Simulation summary

FeRhNi2(100) surface [#139], 8.9-Å-thick slab | HSE12s (remark: doubtful: it includes the strain energy of another functional's geometry) | surface energy σ: 1.42 J m-2
HfSnS3Se(110) surface [#44], 10.4-Å-thick slab | PET-OMAD-S (machine-learned potential) | surface energy σ: 0.44 J m-2
Y4ZnAl(110) surface [#123], 9.9-Å-thick slab | PET-OMat-S (machine-learned potential) | surface energy σ: 0.87 J m-2
Fe8Ir(100) surface [#139], 8.5-Å-thick slab | r²SCAN | surface energy σ: 2.48 J m-2
hexagonal Ni3N(11-20) surface, 6.8-Å-thick slab | r²SCAN | surface energy σ: 2.01 J m-2
ScZrTe(101) surface [#129], 10.9-Å-thick slab | vdW-DF (remark: doubtful: it includes the strain energy of another functional's geometry) | surface energy σ: 1.44 J m-2
Hg3S2Te(010) surface [#9], 19.4-Å-thick slab | r²SCAN | surface energy σ: 0.17 J m-2
Fe2Co(10-10) surface [#164], 13.7-Å-thick slab | EAM (force field) | surface energy σ: 1.94 J m-2
MgZn2P2(11-20) surface [#164], 9.8-Å-thick slab | HSE | surface energy σ: 0.84 J m-2
GaP [R-3m], (0001) surface, 19.1 Å film | WC (remark: doubtful: it includes the strain energy of another functional's geometry) | surface energy σ: 1.61 J m-2; vs experiment: GaP (zinc-blende, F-43m): surface energy = 1.9 J/m² ((110) face)
TaNbInC(11-20) surface [#187], 4.7-Å-thick slab | SG4 (remark: doubtful: it includes the strain energy of another functional's geometry) | surface energy σ: 2.52 J m-2
ordered Hf0.5Zr0.5Sb0.5As0.5(11-20) surface [#164], 7.7-Å-thick slab | rev-vdW-DF2 (remark: doubtful: it includes the strain energy of another functional's geometry) | surface energy σ: 1.58 J m-2